- (100) surface of antipolar orthorhombic (Pbca) ZrO2, long axis a, bare, lowest termination found: r2SCAN+rVV10 (remark: not checked against measurements) surface energy 2.00 J/m²
- the (001) surface of tetragonal (P42/nmc) HfO2, indexed on the primitive cell, with water at a chemical potential of -1.5 eV from a free molecule's energy at 0 K, lowest termination found: r2SCAN+rVV10 (remark: not checked against measurements) surface energy 1.78 J/m², water coverage 0 H2O per nm²